DFT-r2SCAN gives monoclinic RaYF5 (#15) a conduction-band effective mass at 18° from [10−1] of 0.54 mₑ, an electron effective mass along the b axis of 0.56 mₑ and a conduction-band effective mass at 2° from [101] of 0.62 mₑ.
DFT-r2SCAN predicts that orthorhombic Na2PdSeS (#36) has an a-axis electron effective mass of 0.27 mₑ, an electron effective mass along c of 1.2 mₑ and an electron effective mass along the b axis of 5.3 mₑ.
DFT-r2SCAN gives monoclinic Na2SmBiS4 (#10) an electron effective mass along the b axis of 0.21 mₑ, an a-axis electron effective mass of 0.62 mₑ and an effective electron mass along c* of 1.4 mₑ.
DFT-r2SCAN gives monoclinic Cu3Sb(PO4)4 (#6) an a-axis electron effective mass of 1.2 mₑ and an electron effective mass along the b axis of 26 mₑ.
DFT-r2SCAN predicts that orthorhombic KAgY2F8 (#47) has an electron effective mass along the b axis of 0.64 mₑ, an a-axis electron effective mass of 0.73 mₑ and an electron effective mass along c of 0.96 mₑ.
DFT-r2SCAN gives monoclinic Zn3(AsO4)2 (#15) an electron effective mass along the b axis of 0.35 mₑ, an effective electron mass at 11° to the a direction of 0.36 mₑ and an effective mass of electrons at an angle of 11° to the normal of the ab plane of 0.40 mₑ.
DFT-r2SCAN predicts that tetragonal Li2CaPaSe4 (#119) has an electron effective mass in the ab plane of 0.70 mₑ and an electron effective mass along c of 3.5 mₑ.
r2SCAN+rVV10 gives Sr3P4 (Fdd2) an a-axis electron effective mass of 0.48 mₑ, an electron effective mass along the b axis of 1.0 mₑ and an electron effective mass along c of 1.6 mₑ.
r2SCAN+rVV10 predicts that orthorhombic TlSnCl3 (#63) has an a-axis electron effective mass of 0.29 mₑ, an electron effective mass along the b axis of 0.55 mₑ and an electron effective mass along c of 1.4 mₑ.
DFT-r2SCAN predicts that rhombohedral ZnBeS2 (#160) has an electron effective mass in the ab plane of 0.45 mₑ and an electron effective mass along c of 0.35 mₑ.
r2SCAN+rVV10 gives trigonal FeSn2(CN)6 (#147) an electron effective mass in the ab plane of 1.8 mₑ and an electron effective mass along c of 3.8 mₑ.
r2SCAN+rVV10 gives monoclinic K3Sr2US6 (#12) an electron effective mass along the b axis of 6.3 mₑ, a conduction-band effective mass at 9° from [101] of 6.9 mₑ and a conduction-band effective mass at 6° from [10−1] of 8.9 mₑ.
r2SCAN+rVV10 gives monoclinic C3H3AgN2O3S (#14) a CB effective mass me* at 31° from the a* direction of 1.4 mₑ, an electron effective mass along the b axis of 1.6 mₑ and a conduction-band effective mass at 4° from [10−1] of 3.3 mₑ.
DFT-r2SCAN gives rhombohedral Rb2NiNp3O12 (#166) an electron effective mass in the ab plane of 37 mₑ.
DFT-r2SCAN gives monoclinic Na2InAcF8 (#10) a CB effective mass me* at 15° from the a* direction of 0.62 mₑ, an electron effective mass along the b axis of 0.67 mₑ and an electron effective mass at 15° from the c axis of 0.70 mₑ.
DFT-r2SCAN gives trigonal K3Li2RhF9 (#164) an electron effective mass in the ab plane of 16 mₑ.
DFT-r2SCAN gives tetragonal Na2BaNpF8 (#119) an electron effective mass in the ab plane of 48 mₑ.
r2SCAN+rVV10 predicts that orthorhombic CsSr2PuCl8 (#47) has an electron effective mass along the b axis of 29 mₑ and an a-axis electron effective mass of 35 mₑ.
r2SCAN+U predicts that rhombohedral Na3Li3MnCl8 (#166) has an electron effective mass in the ab plane of 16 mₑ and an electron effective mass along c of 25 mₑ.
DFT-r2SCAN predicts that triclinic BaCu2V2O8 (#2) has an electron effective mass at 7° from the normal to the ac plane of 3.7 mₑ and an a-axis electron effective mass of 7.2 mₑ.
r2SCAN+rVV10 predicts that tetragonal Tl2Ac2Ti3O10 (#139) has an electron effective mass in the ab plane of 0.46 mₑ.
r2SCAN+rVV10 predicts that trigonal Tl6SeS2 (#157) has an electron effective mass in the ab plane of 0.47 mₑ and an electron effective mass along c of 0.62 mₑ.
DFT-r2SCAN predicts that rhombohedral K3Sc3TiS8 (#166) has an electron effective mass in the ab plane of 1.4 mₑ and an electron effective mass along c of 4.4 mₑ.
DFT-r2SCAN predicts that orthorhombic KCuThS3 (#63) has an a-axis electron effective mass of 0.78 mₑ, an electron effective mass along the b axis of 1.2 mₑ and an electron effective mass along c of 1.9 mₑ.
r2SCAN+rVV10 gives monoclinic Rb2TeI4Br2 (#12) an electron effective mass along the b axis of 0.27 mₑ, an effective mass of electrons at an angle of 17° to the normal of the ab plane of 0.46 mₑ and an effective electron mass at 17° to the a direction of 0.59 mₑ.
r2SCAN+U predicts that YFeO3 (R-3c) has an electron effective mass in the ab plane of 22 mₑ and an electron effective mass along c of 21 mₑ.
r2SCAN+rVV10 gives tetragonal SrGaAlTe4 (#125) an electron effective mass in the ab plane of 0.28 mₑ and an electron effective mass along c of 0.24 mₑ.
r2SCAN+U gives orthorhombic SrNi2Fe(PO4)3 (#74) an a-axis electron effective mass of 24 mₑ and an electron effective mass along c of 42 mₑ.
r2SCAN+rVV10 gives orthorhombic CuHg2AlTe4 (#31) an electron effective mass along c of 0.062 mₑ, an a-axis electron effective mass of 0.073 mₑ and an electron effective mass along the b axis of 0.074 mₑ.
DFT-r2SCAN predicts that trigonal Ca2(OH)2BrCl (#156) has an electron effective mass in the ab plane of 0.43 mₑ and an electron effective mass along c of 0.39 mₑ.
r2SCAN+U gives triclinic MnP3O9 (#2) a conduction-band effective mass along the [1−10] axis of 1.7 mₑ.
r2SCAN+rVV10 gives triclinic La6IrBr10 (#2) an electron effective mass at 12° from the c axis of 3.1 mₑ, a conduction-band effective mass at 18° from [1−10] of 6.4 mₑ and an electron effective mass at 19° from the normal to the ac plane of 12 mₑ.